{"compound": "4H-CSi", "space_group": "P63mc, no. 186", "system": "Zn_C, on the 2b site with 4 Si neighbours at a mean 1.88 Å", "method": "G₀W₀@r²SCAN + r²SCAN relaxation energies", "remark": "a charge may not be stable; an unsure finite-size correction; the host's gap may be too narrow; not converged with the cell's size; not checked against measurements", "ε(4+/3+) − E_v [eV]": 0.25}
{"compound": "gas-phase dissociation TeMeCl → TeCl + CH3", "method": "PBE0-D3(BJ)//ωB97X-D3(BJ)", "remark": "not checked against measurements", "energy required to break the bond at T = 0 K [eV]": 2.22}
{"compound": "amorphous In-Ga-Zn oxide (In:Ga:Zn = 4:1:1)", "system": "O atom (of a hydroxyl; neighbours In at 2.07 Å (which has 5 O), In at 2.16 Å (6 O); H at 0.999 Å; 1.0 Å from the defect) at interstitial H (charge +1; as a hydroxyl; nearest metals In at 2.7 Å, In at 2.8 Å, In at 2.9 Å, In at 3.0 Å and In at 3.1 Å), 1 eV broadening, energy scale calibrated to ZnO's measured peak", "method": "r²SCAN with a full core hole", "remark": "such values missed their lab check; a learned potential made the glass; includes a lasting rearrangement of the glass", "O K-edge XANES onset energy at σ = 0.25 Mb [eV]": 533.24, "absorption-weighted mean photon energy ⟨E⟩ at the O K edge from 528 to 548 eV [eV]": 539.33, "energy of the 1st of 2 peaks in the oxygen K-edge X-ray absorption spectrum [eV]": 534.7, "energy of the 2nd of 2 peaks in the O K-edge XANES [eV]": 539.7}
{"compound": "cristobalite-like GeSe2", "space_group": "I-42d, no. 122", "system": "Sb_Se", "method": "DD-RSH-CAM", "Sb–Ge nearest-neighbour bond length for charge +1 [Å]": 2.69, "distance of the Sb atom from the lattice site, charge +1 [Å]": 0.93, "Sb–Ge nearest-neighbour bond length for charge 0 [Å]": 2.61, "distance of the Sb atom from the lattice site, charge 0 [Å]": 0.46, "Sb–Ge nearest-neighbour bond length for charge -1 [Å]": 2.54, "distance of the Sb atom from the lattice site, charge -1 [Å]": 0.36}
{"compound": "the reaction SiO* → O* + Si* on Ru(10-15)", "method": "harmonic transition-state theory on r²SCAN+rVV10//rev-vdW-DF2", "remark": "the same calculation in rev-vdW-DF2 missed its lab check on barriers; the saddle has no imaginary mode on a rigid slab", "log10 of the rate constant of the forward reaction in s⁻¹ at 200 °C": -0.3, "log10 of the rate constant of the forward reaction in s⁻¹ at 300 °C": 2.0, "log10 of the rate constant of the forward reaction in s⁻¹ at 400 °C": 3.6, "300 °C reverse rate constant per site at unit coverages, log10(k/s⁻¹)": 0.1, "log10 of the reaction probability per incident gas molecule at 300 °C": 0.0}
{"compound": "surface-bound Al(C2H5)3 on aluminum-terminated RuAl(100)", "method": "r²SCAN+rVV10//rev-vdW-DF2", "remark": "the same calculation in rev-vdW-DF2 missed its lab check", "E_ad (negative = bound) [eV]": -1.89, "formation energy referenced to solid Al and gas-phase CH4 and H2 [eV]": 2.99}
{"compound": "restructured amorphous SiO2 surface bearing free OH groups following uptake of 2.8 HF per nm²", "system": "1.45 nm² cell", "method": "HSE06//r²SCAN+rVV10", "remark": "a rebuilt layer, which a real surface needn't reach; one patch of a glass that a learned potential made", "HOMO level of the slab's upper half relative to vacuum [eV]": -9.54, "vacuum-referenced CBM projected on the upper half of the slab [eV]": -2.02}
{"compound": "NiCl2(10-14) with a single NiCl2 unit added", "system": "reaction Ni* + 2 Cl* + NH3(g) → NiCl2(NH3)(g) at the added Ni atom (originally bonded to 4 Cl), 1.44 nm² cell", "method": "RPBE//r²SCAN+rVV10", "remark": "not checked against measurements; its electronic state is in doubt", "overall reaction energy, normalized per atom removed [eV]": -0.62}